Relaxed structures from a DFT study of these cases:
- an O vacancy with added 2 H near the interface of Hf0.5Zr0.5O2/SiO2 on Si(001)
- an O vacancy near the interface of Hf0.5Zr0.5O2/SiO2 on Si(001)

They can include metastable forms and reference structures, such as a clean host or a free molecule. Learned potentials proposed many of the starting structures, and made any amorphous part.

A periodic cell (H6Hf17O129Si122Zr16, charge +4), relaxed in r2SCAN:
290
Lattice="10.8885 0 0 0 10.8885 0 1.0861 -0.355 38.0228" pbc="T T T"
O 2.85 2.744 0.139
O 8.324 8.118 0.217
Si 4.027 3.869 0.28
Si 9.458 9.28 0.278
Si 1.591 1.74 0.395
Si 2.008 7.054 0.386
Si 4.111 9.392 0.405
Si 7.21 6.97 0.497
Si 7.513 1.805 0.558
Si 9.187 3.584 0.589
Si 2.829 0.057 1.61
Si 0.243 8.152 1.565
Si 8.471 0.028 1.732
Si 5.672 2.783 1.657
Si 3.025 5.463 1.742
Si 5.633 8.196 1.748
Si 8.319 5.38 1.805
Si 0.099 2.765 1.851
Si 4.268 1.379 2.968
Si 9.785 6.792 2.998
Si 1.532 9.54 2.996
Si 7.03 9.569 3.048
Si 1.556 4.151 3.068
Si 4.344 6.807 3.129
Si 9.782 1.3 3.194
Si 6.925 4.104 3.154
Si 5.623 0.028 4.394
Si 2.926 2.732 4.391
Si 2.909 8.193 4.399
Si 8.4 8.16 4.385
Si 8.344 2.709 4.454
Si 0.207 5.483 4.455
Si 5.642 5.461 4.544
Si 0.252 10.834 4.503
Si 1.6 1.364 5.794
Si 6.976 1.36 5.782
Si 4.251 4.074 5.806
Si 9.726 4.088 5.782
Si 1.565 6.84 5.782
Si 7.052 6.827 5.808
Si 4.28 9.542 5.766
Si 9.733 9.491 5.798
Si 8.355 -0.009 7.124
Si 0.205 2.718 7.148
Si 2.903 5.462 7.146
Si 2.942 0.007 7.181
Si 5.631 2.719 7.159
Si 8.384 5.441 7.185
Si 5.653 8.182 7.151
Si 11.09 8.152 7.181
Si 9.71 1.348 8.483
Si 4.304 1.367 8.537
Si 1.556 4.102 8.494
Si 6.995 4.068 8.513
Si 4.283 6.8 8.496
Si 9.739 6.798 8.547
Si 1.563 9.518 8.518
Si 7.017 9.541 8.502
Si 5.681 0.004 9.889
Si 11.046 -0.027 9.859
Si 8.343 2.684 9.878
Si 2.934 2.767 9.857
Si 5.629 5.431 9.875
Si 11.096 5.424 9.9
Si 2.939 8.16 9.883
Si 8.36 8.18 9.882
Si 1.549 1.369 11.109
Si 9.697 4.054 11.207
Si 1.575 6.795 11.239
Si 6.974 6.82 11.199
Si 4.34 9.514 11.218
Si 7.017 1.331 11.301
Si 4.293 4.085 11.281
Si 9.692 9.529 11.284
Si 2.948 0.062 12.44
Si 11.061 2.64 12.507
Si 8.333 5.462 12.529
Si 2.947 5.483 12.641
Si 5.674 8.155 12.649
Si 11.09 8.151 12.593
Si 8.315 -0.059 12.733
Si 5.65 2.7 12.657
Si 1.531 4.028 13.802
Si 1.65 9.565 13.771
Si 6.999 4.137 13.945
Si 9.699 6.784 13.917
Si 4.275 1.284 13.96
Si 9.764 1.296 13.986
Si 4.255 6.88 14.059
Si 6.982 9.449 14.177
Si 2.618 2.459 15.13
Si 8.679 3.016 15.137
Si 10.896 5.185 15.112
Si 0.541 0.123 15.216
Si 3.279 8.721 15.227
Si 5.848 5.707 15.319
Si 5.081 10.367 15.27
Si 8.204 7.786 15.457
O 1.541 1.339 15.63
O 9.784 4.098 15.731
O 7.031 6.709 15.852
H 0.725 5.861 16.218
O 7.936 2.336 16.436
O 3.044 3.133 16.552
O 11.254 10.207 16.646
H 5.351 -0.099 16.677
O 5.105 5.181 16.685
O 2.499 8.531 16.693
O 8.958 8.059 16.912
Si 1.358 9.293 17.566
Si 7.7 2.698 17.962
Si 2.435 3.3 18.034
O 0.918 3.939 17.989
O 6.272 3.41 18.247
Si 5.14 4.585 18.165
O 9.983 5.917 18.177
Si 9.798 7.526 18.183
O 11.25 8.227 18.293
O 8.984 3.553 18.529
Si 10.4 4.426 18.645
O 3.655 4.178 18.71
O 2.156 10.156 18.701
O 7.55 1.32 18.784
O 2.316 1.909 18.829
O 5.744 5.656 19.248
Si 1.928 0.578 19.634
O 8.956 7.889 19.573
O 11.178 0.553 19.886
H 8.129 4.3 19.973
O 6.366 10.158 20.006
Si 7.269 0.59 20.157
O 10.659 4.395 20.244
Si 6.263 5.345 20.736
O 8.693 0.248 20.827
O 7.776 4.625 20.828
Si 10.245 -0.008 21.043
O 2.712 0.575 21.05
Si 9.155 8.119 21.147
H 6.117 2.362 21.19
O 6.664 1.58 21.372
Hf 5.904 8.857 21.4
O 10.356 9.229 21.353
O 5.263 4.259 21.46
O 6.398 6.766 21.472
O 3.227 5.891 21.706
O 4.054 8.365 21.895
O 9.394 6.771 22.032
O 7.876 8.712 22.017
Zr 10.054 4.626 22.054
Si 3.856 4.495 22.247
O 1.469 7.859 22.237
O 2.842 3.244 22.259
Si 2.941 7.312 22.436
O 10.765 0.432 22.489
O 5.426 10.395 22.643
Hf 3.155 1.172 22.913
O 11.54 5.159 23.178
Zr 0.702 9.383 23.344
Zr 7.679 6.836 23.404
O 2.539 10.067 23.47
O 4.946 2.085 23.568
Hf 6.547 0.964 23.671
O 6.553 5.188 23.761
O 1.584 1.856 23.871
O 8.369 2.065 23.863
O 3.858 4.747 23.883
O 8.966 5.023 23.945
O 5.903 7.771 23.999
Hf 10.413 1.719 24.141
O 3.343 7.338 24.093
Zr 4.45 9.343 24.242
Hf 1.881 3.893 24.273
O 11.521 7.925 24.794
O 10.7 -0.205 24.856
Zr 10.489 6.107 24.944
O 8.812 7.573 24.879
Zr 7.532 3.745 24.992
Hf 5.075 6.055 24.982
O 6.299 10.248 24.954
O 3.807 0.474 25.148
O 11.003 3.307 25.335
O 6.602 1.786 25.578
O 1.468 5.572 25.61
O 5.646 4.167 25.831
O 2.754 3.113 25.962
Zr 4.62 2.363 26.08
Hf 2.224 7.414 26.111
O 3.78 8.859 26.129
O 6.771 6.345 26.297
O 3.859 6.14 26.564
O 8.661 9.797 26.632
O 9.816 6.071 26.761
Zr 6.824 -0.247 26.886
O 1.505 0.891 26.936
O 8.041 3.808 26.888
Hf 8.331 7.661 26.92
Hf 10.55 10.529 26.896
O 9.964 1.581 27.023
O 1.296 9.199 26.971
Zr 3.035 10.544 27.033
Hf 0.973 2.822 27.278
O 4.833 0.758 27.463
O 6.555 8.787 27.663
Zr 6.521 4.943 27.865
O 5.047 3.351 28.098
O 1.972 6.997 28.149
O 7.394 1.136 28.244
O 9.945 7.978 28.215
O 10.421 4.006 28.295
O 2.35 3.808 28.404
Hf 8.911 2.572 28.453
Zr 3.33 5.58 28.585
O 7.992 6.216 28.597
Hf 9.929 5.914 28.94
O 5.246 6.333 28.921
O 2.784 9.791 28.998
O 10.624 10.427 28.956
Zr 11.71 8.586 29.119
Zr 5.706 1.811 29.315
O 0.935 1.95 29.398
O 7.305 3.517 29.431
Hf 5.808 8.283 29.507
O 5.509 10.478 29.772
O 3.784 1.531 29.933
O 11.139 6.951 30.23
O 9.283 1.966 30.337
Hf 2.394 2.979 30.314
O 3.018 5.086 30.464
O 7.404 8.155 30.496
Hf 3.689 10.399 30.626
Zr 10.905 0.566 30.704
O 9.541 4.764 30.823
O 4.427 8.47 30.956
O 11.745 9.417 31.015
O 5.829 2.614 31.304
Zr 7.918 3.32 31.5
O 2.003 0.921 31.659
O 1.045 3.75 31.686
Si 10.579 4.561 32.046
Si 7.728 8.431 32.06
O 3.469 3.364 32.203
O 7.079 5.021 32.151
O 9.19 7.874 32.322
Hf 11.179 7.905 32.287
O 7.491 9.996 32.347
O 9.883 0.205 32.389
O 2.41 7.249 32.351
Si 4.843 2.635 32.611
Zr 2.525 5.213 32.587
O 7.762 1.747 32.68
O 11.232 5.852 32.746
O 3.224 9.871 32.747
O 4.318 1.119 32.932
O 6.505 7.656 32.895
Si 8.39 0.299 33.005
Si 2.784 0.517 33.062
O 9.755 3.626 33.124
O 4.737 5.99 33.056
Hf 4.068 7.987 33.078
Si 6.384 5.995 33.209
O 5.454 3.356 33.934
O 11.206 8.774 34.05
O 1.951 0.812 34.372
O 2.442 5.242 34.531
O 8.221 0.101 34.615
O 7.199 5.859 34.607
Si 9.985 3.463 34.797
O 3.413 7.657 34.916
O 11.513 2.907 35.12
O 8.786 2.534 35.312
O 9.653 4.939 35.349
O 9.264 7.496 35.34
O 3.49 2.578 35.394
Si 1.961 1.987 35.508
Si 5.114 2.839 35.465
Si 10.752 8.178 35.476
Si 7.802 1.276 35.644
O 6.193 1.611 35.617
Si 8.503 6.082 35.566
Si 2.441 6.498 35.557
O 11.825 7.021 35.836
O 5.433 3.849 36.706
O 10.803 9.261 36.712
O 1.867 1.295 36.97
O 2.87 5.907 37.006
O 8.167 0.806 37.135
O 7.886 5.998 37.065
H 5.843 9.601 37.213
H 10.759 3.655 37.284
O 4.11 7.899 37.974

A periodic cell (H6Hf17O129Si122Zr16, charge +4), relaxed in r2SCAN:
290
Lattice="10.8885 0 0 0 10.8885 0 1.0861 -0.355 38.0228" pbc="T T T"
O 2.839 2.743 0.151
O 8.316 8.114 0.228
Si 4.016 3.869 0.271
Si 9.448 9.278 0.267
Si 1.578 1.74 0.389
Si 2 7.052 0.368
Si 4.105 9.392 0.396
Si 7.503 1.806 0.548
Si 7.199 6.967 0.491
Si 9.18 3.584 0.582
Si 2.821 0.055 1.605
Si 0.237 8.15 1.559
Si 8.463 0.028 1.726
Si 5.664 2.784 1.654
Si 3.015 5.464 1.736
Si 5.625 8.197 1.744
Si 8.311 5.377 1.803
Si 0.088 2.765 1.851
Si 4.261 1.377 2.961
Si 9.78 6.79 2.989
Si 1.526 9.537 2.99
Si 7.024 9.568 3.04
Si 1.55 4.15 3.06
Si 4.336 6.806 3.121
Si 9.773 1.297 3.189
Si 6.918 4.102 3.152
Si 5.618 0.026 4.389
Si 2.92 2.73 4.387
Si 2.903 8.19 4.397
Si 8.395 8.158 4.379
Si 8.338 2.705 4.455
Si 0.201 5.48 4.451
Si 5.633 5.461 4.54
Si 0.246 10.832 4.5
Si 1.595 1.362 5.787
Si 6.973 1.353 5.78
Si 4.245 4.072 5.801
Si 9.724 4.084 5.778
Si 1.561 6.834 5.777
Si 7.048 6.825 5.801
Si 4.278 9.539 5.76
Si 9.729 9.487 5.793
Si 8.352 -0.018 7.127
Si 0.203 2.715 7.149
Si 2.898 5.457 7.148
Si 2.94 0.005 7.175
Si 5.628 2.717 7.154
Si 8.38 5.438 7.18
Si 11.085 8.146 7.177
Si 5.651 8.18 7.15
Si 9.707 1.343 8.479
Si 4.303 1.365 8.528
Si 1.552 4.097 8.499
Si 6.994 4.065 8.506
Si 4.285 6.793 8.491
Si 9.737 6.791 8.54
Si 1.561 9.514 8.505
Si 7.017 9.531 8.508
Si 5.682 0.01 9.888
Si 11.046 -0.037 9.852
Si 8.342 2.682 9.878
Si 2.94 2.761 9.861
Si 5.632 5.424 9.876
Si 11.086 5.42 9.906
Si 2.939 8.159 9.874
Si 8.36 8.159 9.892
Si 1.551 1.357 11.097
Si 9.685 4.049 11.216
Si 1.576 6.796 11.226
Si 6.981 6.793 11.215
Si 4.342 9.513 11.2
Si 7.018 1.337 11.304
Si 4.306 4.077 11.284
Si 9.694 9.517 11.277
Si 2.95 0.054 12.438
Si 11.066 2.629 12.497
Si 8.314 5.421 12.584
Si 2.951 5.484 12.624
Si 11.093 8.143 12.594
Si 5.679 8.162 12.631
Si 8.322 -0.062 12.722
Si 5.663 2.704 12.686
Si 1.538 4.025 13.771
Si 1.655 9.559 13.767
Si 9.708 6.768 13.915
Si 4.276 1.275 13.954
Si 9.778 1.28 13.968
Si 4.258 6.894 14.023
Si 6.992 4.1 14.05
Si 6.986 9.454 14.158
Si 2.629 2.475 15.119
Si 10.912 5.164 15.106
Si 0.56 0.128 15.22
Si 8.709 2.94 15.215
Si 3.285 8.714 15.223
Si 5.824 5.757 15.346
Si 5.088 10.365 15.27
Si 8.224 7.804 15.439
O 1.546 1.361 15.609
O 9.82 4.061 15.711
O 7.044 6.739 15.824
H 0.778 5.83 16.189
O 8.116 2.172 16.535
O 3.066 3.178 16.516
O 11.293 10.22 16.647
H 5.37 -0.101 16.672
O 4.996 5.422 16.716
O 2.501 8.509 16.676
O 8.984 8.105 16.872
Si 1.386 9.293 17.571
O 6.423 3.628 17.862
Si 7.777 2.756 18
Si 2.508 3.322 18.027
O 1.005 3.984 18.032
O 10.006 5.931 18.049
Si 5.21 4.663 18.118
Si 9.806 7.534 18.146
O 11.254 8.248 18.292
O 9.142 3.501 18.499
Si 10.448 4.475 18.621
O 3.763 4.153 18.688
O 2.223 10.147 18.678
O 2.4 1.901 18.769
O 7.311 1.609 19.018
O 5.832 5.624 19.282
O 8.936 7.847 19.521
Si 2.049 0.582 19.613
O 11.334 0.571 19.95
O 6.308 10.224 20.049
O 10.706 4.631 20.217
O 8.826 0.016 20.286
Si 7.312 0.607 20.261
Si 6.256 5.337 20.8
Si 10.265 -0.077 20.926
O 2.869 0.593 21.005
O 7.702 4.479 21.066
Si 9.123 8.151 21.084
H 7.48 3.532 21.185
O 10.405 9.166 21.273
Hf 5.868 8.925 21.424
O 5.203 4.313 21.489
O 6.449 6.792 21.455
O 7.068 1.362 21.666
O 3.138 5.885 21.714
O 4.024 8.337 21.823
Zr 9.992 4.747 21.979
O 9.345 6.788 21.969
O 7.877 8.772 21.98
O 2.824 3.245 22.275
Si 3.81 4.515 22.257
O 1.428 7.842 22.256
Si 2.914 7.322 22.424
O 10.534 0.352 22.456
H 10.219 2.847 22.461
O 5.257 10.459 22.657
Hf 3.179 1.166 22.883
O 11.478 5.088 23.18
Zr 11.535 9.367 23.326
Zr 7.64 6.856 23.388
O 2.472 10.078 23.433
Hf 6.525 0.995 23.607
O 4.9 2.118 23.646
O 1.521 1.855 23.761
O 6.519 5.22 23.784
O 3.816 4.775 23.895
O 8.932 5.045 23.918
O 8.371 2.116 23.99
O 5.872 7.802 23.967
Hf 10.38 1.668 24.097
O 3.321 7.368 24.084
Hf 1.878 3.873 24.273
Zr 4.404 9.373 24.266
O 11.479 7.923 24.791
O 10.686 -0.184 24.862
Zr 10.456 6.094 24.939
O 8.785 7.582 24.865
O 6.282 10.253 24.919
Zr 7.513 3.758 25.014
Hf 5.048 6.079 24.982
O 3.753 0.443 25.154
O 10.983 3.277 25.301
O 6.582 1.791 25.609
O 1.436 5.566 25.595
O 5.614 4.185 25.844
O 2.72 3.088 25.945
Zr 4.614 2.356 26.043
Hf 2.186 7.416 26.105
O 3.745 8.854 26.152
O 6.729 6.375 26.307
O 3.817 6.141 26.558
O 8.643 9.81 26.614
O 9.774 6.068 26.75
Zr 6.812 -0.209 26.838
O 8.014 3.83 26.913
Hf 8.296 7.679 26.907
Hf 10.526 10.536 26.906
O 1.476 0.891 26.951
O 9.941 1.587 27.047
O 1.264 9.202 26.973
Zr 3.01 10.549 27.043
Hf 0.931 2.823 27.255
O 4.806 0.771 27.454
O 6.533 8.822 27.651
Zr 6.483 4.957 27.869
O 5.01 3.375 28.111
O 1.926 6.985 28.141
O 7.366 1.145 28.248
O 9.92 7.981 28.2
O 10.394 4.013 28.291
O 2.311 3.804 28.39
Hf 8.878 2.581 28.46
Zr 3.298 5.575 28.568
O 7.96 6.233 28.598
Hf 9.894 5.92 28.928
O 5.206 6.353 28.915
O 2.754 9.781 29.004
O 10.591 10.424 28.962
Zr 11.681 8.584 29.114
Zr 5.673 1.821 29.3
O 0.896 1.951 29.408
O 7.27 3.524 29.441
Hf 5.783 8.306 29.488
O 5.471 10.484 29.772
O 3.749 1.53 29.931
O 11.097 6.956 30.23
O 9.248 1.968 30.347
Hf 2.362 2.979 30.3
O 2.983 5.086 30.453
O 7.374 8.17 30.489
Hf 3.658 10.4 30.625
Zr 10.875 0.568 30.705
O 9.51 4.762 30.821
O 4.408 8.476 30.957
O 11.718 9.418 31.014
O 5.802 2.605 31.304
Zr 7.886 3.316 31.497
O 1.972 0.919 31.665
O 1.019 3.752 31.684
Si 10.551 4.56 32.04
Si 7.696 8.439 32.053
O 3.442 3.366 32.197
O 7.057 5.021 32.156
O 2.382 7.248 32.34
O 9.158 7.883 32.325
Hf 11.146 7.904 32.274
O 9.854 0.204 32.395
O 7.457 10.002 32.351
Si 4.812 2.635 32.605
Zr 2.495 5.213 32.57
O 7.735 1.753 32.698
O 11.201 5.852 32.742
O 3.198 9.871 32.753
O 4.287 1.124 32.944
O 6.478 7.658 32.891
Si 8.361 0.302 33.006
Si 2.756 0.515 33.064
O 9.735 3.624 33.126
O 4.712 5.989 33.054
Hf 4.044 7.987 33.058
Si 6.359 5.999 33.205
O 5.426 3.356 33.93
O 11.189 8.768 34.046
O 1.927 0.811 34.379
O 2.414 5.239 34.521
O 8.198 0.098 34.619
O 7.173 5.866 34.608
Si 9.963 3.463 34.792
O 3.39 7.659 34.908
O 11.49 2.908 35.129
O 8.769 2.533 35.323
O 9.245 7.496 35.347
O 3.467 2.58 35.407
O 9.63 4.937 35.352
Si 1.939 1.989 35.506
Si 5.092 2.84 35.457
Si 2.422 6.497 35.541
Si 10.737 8.173 35.468
Si 7.781 1.277 35.639
O 6.172 1.615 35.623
Si 8.481 6.082 35.558
O 11.807 7.02 35.846
O 5.414 3.85 36.702
O 10.786 9.26 36.707
O 1.848 1.297 36.974
O 2.86 5.906 36.994
O 8.143 0.804 37.135
O 7.869 5.997 37.065
H 5.836 9.602 37.206
H 10.76 3.666 37.283
O 4.104 7.898 37.972

A periodic cell (H6Hf17O129Si122Zr16, charge +3, net moment 1 μB), relaxed in r2SCAN:
290
Lattice="10.8885 0 0 0 10.8885 0 1.0861 -0.355 38.0228" pbc="T T T"
O 2.861 2.717 0.133
O 8.339 8.089 0.212
Si 4.032 3.849 0.279
Si 9.464 9.261 0.272
Si 1.594 1.722 0.397
Si 2.016 7.039 0.378
Si 4.125 9.37 0.409
Si 7.216 6.952 0.503
Si 7.518 1.79 0.554
Si 9.198 3.567 0.592
Si 2.842 0.037 1.607
Si 0.258 8.14 1.559
Si 8.485 0.012 1.724
Si 5.685 2.771 1.655
Si 3.036 5.448 1.734
Si 8.331 5.364 1.806
Si 5.649 8.181 1.754
Si 0.112 2.75 1.855
Si 4.288 1.359 2.968
Si 9.807 6.774 2.998
Si 1.554 9.519 3.001
Si 1.578 4.133 3.072
Si 4.362 6.784 3.131
Si 7.053 9.552 3.052
Si 9.801 1.277 3.194
Si 6.947 4.083 3.161
Si 5.649 0.01 4.395
Si 2.952 2.715 4.389
Si 8.428 8.144 4.383
Si 2.935 8.172 4.4
Si 8.371 2.687 4.457
Si 5.667 5.445 4.546
Si 0.235 5.467 4.455
Si 0.278 10.818 4.504
Si 1.633 1.346 5.797
Si 7.009 1.335 5.791
Si 4.281 4.053 5.811
Si 9.762 4.066 5.787
Si 1.598 6.817 5.79
Si 7.085 6.809 5.812
Si 4.314 9.519 5.771
Si 9.765 9.47 5.804
Si 8.392 -0.033 7.133
Si 2.981 -0.009 7.179
Si 0.246 2.701 7.154
Si 5.669 2.702 7.16
Si 2.94 5.441 7.153
Si 8.423 5.424 7.184
Si 0.238 8.132 7.183
Si 5.693 8.165 7.156
Si 4.35 1.347 8.54
Si 9.753 1.327 8.49
Si 7.04 4.048 8.516
Si 1.599 4.08 8.514
Si 4.331 6.774 8.503
Si 1.606 9.498 8.516
Si 7.063 9.513 8.523
Si 9.782 6.775 8.554
Si 5.733 -0.004 9.895
Si 11.094 -0.05 9.857
Si 2.994 2.747 9.868
Si 8.392 2.669 9.881
Si 5.685 5.409 9.882
Si 11.134 5.405 9.914
Si 2.989 8.143 9.876
Si 8.41 8.145 9.903
Si 1.603 1.342 11.107
Si 9.736 4.033 11.231
Si 1.628 6.782 11.237
Si 7.037 6.77 11.235
Si 4.395 9.496 11.21
Si 7.074 1.324 11.317
Si 4.368 4.06 11.298
Si 9.748 9.506 11.293
Si 3.006 0.035 12.432
Si 11.121 2.617 12.498
Si 8.373 5.401 12.602
Si 3.013 5.471 12.623
Si 5.738 8.148 12.636
Si 11.152 8.135 12.601
Si 8.38 -0.067 12.736
Si 5.732 2.69 12.702
Si 1.604 4.007 13.774
Si 1.716 9.55 13.782
Si 9.772 6.758 13.93
Si 4.337 1.249 13.951
Si 9.845 1.274 13.993
Si 4.323 6.871 14.032
Si 7.067 4.074 14.096
Si 7.049 9.439 14.174
Si 2.7 2.452 15.104
Si 10.998 5.166 15.105
Si 0.631 0.123 15.227
Si 3.343 8.685 15.221
Si 8.817 2.943 15.255
Si 5.139 10.338 15.272
Si 5.891 5.745 15.351
Si 8.289 7.79 15.452
O 1.614 1.357 15.643
O 9.923 4.071 15.779
O 7.108 6.729 15.845
H 0.874 5.834 16.185
O 3.169 3.167 16.497
O 8.316 2.191 16.634
H 5.408 -0.117 16.675
O 5.067 5.43 16.739
O 2.551 8.472 16.682
O 11.36 10.214 16.665
O 9.042 8.066 16.909
Si 1.452 9.276 17.571
O 6.633 3.742 17.847
Si 2.672 3.284 18.017
Si 7.93 2.821 18.058
O 1.181 4.007 18.104
Si 5.35 4.693 18.135
O 10.137 5.921 18.101
Si 9.872 7.527 18.184
O 11.312 8.256 18.327
Si 10.608 4.479 18.621
O 9.314 3.497 18.669
O 3.929 4.087 18.695
O 2.313 10.115 18.681
O 2.51 1.868 18.751
O 7.344 1.702 19.06
O 5.925 5.646 19.316
Si 2.135 0.556 19.601
O 8.998 7.772 19.567
O 11.412 0.563 19.907
O 6.31 10.256 19.989
O 8.905 -0.01 20.102
Si 7.394 0.536 20.127
O 10.949 4.678 20.283
H 0.957 4.986 20.491
Si 10.311 -0.086 20.844
Si 6.37 5.344 20.839
O 2.932 0.578 21.002
Si 9.156 8.13 21.131
O 7.827 4.689 21.162
O 10.429 9.177 21.23
Hf 5.868 8.922 21.378
O 5.248 4.352 21.497
O 6.371 6.848 21.48
O 7.246 1.245 21.661
O 3.107 5.883 21.676
H 7.936 1.942 21.773
O 4.022 8.36 21.874
O 7.865 8.828 21.908
Zr 9.694 4.476 22.033
O 9.389 6.878 22.135
O 2.831 3.267 22.209
Si 3.839 4.526 22.234
O 1.422 7.859 22.219
O 10.484 0.371 22.374
Si 2.892 7.321 22.408
O 5.337 10.43 22.647
Hf 3.154 1.195 22.888
O 11.327 5.047 23.108
Zr 7.587 6.831 23.346
Zr 11.506 9.405 23.289
O 2.456 10.096 23.406
O 4.912 2.111 23.587
Hf 6.471 0.933 23.742
O 1.477 1.871 23.685
O 6.458 5.216 23.811
O 3.776 4.783 23.867
O 8.85 4.995 23.93
Hf 10.305 1.75 23.97
O 8.257 2.076 23.976
O 5.829 7.787 23.996
O 3.274 7.351 24.068
Hf 1.782 3.908 24.169
Zr 4.361 9.337 24.216
O 11.428 7.961 24.742
O 10.643 -0.166 24.796
Zr 10.401 6.139 24.812
O 8.69 7.575 24.849
Zr 7.423 3.749 25.026
Hf 4.994 6.08 24.99
O 6.205 10.216 24.987
O 3.73 0.472 25.12
O 10.934 3.243 25.266
O 1.369 5.585 25.493
O 6.497 1.772 25.651
O 2.652 3.108 25.877
O 5.539 4.173 25.858
Zr 4.521 2.37 26.093
Hf 2.112 7.408 26.074
O 3.681 8.845 26.098
O 6.666 6.349 26.332
O 3.738 6.142 26.55
O 8.593 9.804 26.612
O 9.756 6.083 26.672
Hf 10.483 10.549 26.833
Zr 6.756 -0.246 26.906
O 1.449 0.889 26.922
O 7.955 3.81 26.91
Hf 8.261 7.647 26.88
O 1.211 9.196 26.943
Zr 2.967 10.53 27.012
O 9.908 1.584 27.066
Hf 0.884 2.818 27.192
O 4.737 0.749 27.469
O 6.49 8.785 27.669
Zr 6.439 4.944 27.889
O 4.963 3.344 28.119
O 1.825 6.952 28.101
O 9.867 7.962 28.185
O 7.328 1.132 28.27
O 10.363 4.007 28.254
O 2.275 3.786 28.356
Hf 8.848 2.582 28.463
Zr 3.226 5.571 28.551
O 7.943 6.194 28.584
Hf 9.884 5.916 28.884
O 5.149 6.333 28.913
O 10.557 10.416 28.922
O 2.723 9.754 28.969
Zr 11.625 8.589 29.084
Zr 5.634 1.803 29.322
O 0.862 1.941 29.404
O 7.229 3.513 29.447
Hf 5.738 8.277 29.502
O 5.428 10.463 29.77
O 3.711 1.514 29.94
O 11.056 6.959 30.212
O 9.217 1.959 30.34
Hf 2.323 2.971 30.284
O 2.917 5.083 30.434
O 7.333 8.141 30.496
Hf 3.598 10.377 30.61
Zr 10.842 0.553 30.677
O 9.492 4.743 30.8
O 4.358 8.459 30.954
O 11.703 9.412 30.989
O 5.777 2.589 31.311
Zr 7.863 3.31 31.5
O 1.939 0.903 31.661
O 0.995 3.732 31.686
Si 10.527 4.548 32.025
Si 7.67 8.427 32.055
O 3.425 3.369 32.177
O 7.035 5.016 32.159
O 2.357 7.237 32.342
O 9.136 7.88 32.316
Hf 11.125 7.898 32.26
O 7.432 9.993 32.343
O 9.83 0.185 32.374
Si 4.783 2.628 32.61
Zr 2.467 5.202 32.571
O 7.719 1.741 32.69
O 11.178 5.844 32.72
O 3.17 9.862 32.745
O 4.252 1.121 32.948
O 6.455 7.652 32.901
Si 8.343 0.289 33
Si 2.725 0.507 33.061
O 9.713 3.62 33.119
O 4.691 5.982 33.054
Hf 4.015 7.978 33.067
Si 6.338 5.991 33.215
O 5.406 3.347 33.93
O 11.171 8.748 34.037
O 1.905 0.8 34.381
O 2.394 5.231 34.519
O 8.187 0.088 34.612
O 7.157 5.857 34.614
Si 9.951 3.454 34.789
O 3.365 7.649 34.909
O 11.478 2.898 35.122
O 8.755 2.523 35.309
O 9.616 4.929 35.344
O 9.228 7.487 35.338
O 3.455 2.571 35.399
Si 1.928 1.977 35.513
Si 5.082 2.827 35.463
Si 10.722 8.162 35.468
Si 7.774 1.265 35.642
O 6.164 1.6 35.613
Si 8.467 6.073 35.567
Si 2.403 6.484 35.55
O 11.785 6.999 35.837
O 5.417 3.837 36.7
O 10.788 9.248 36.702
O 1.851 1.286 36.978
O 2.853 5.901 36.996
O 8.148 0.799 37.132
O 7.869 5.987 37.073
H 5.862 9.58 37.22
H 10.77 3.642 37.287
O 4.131 7.873 37.965
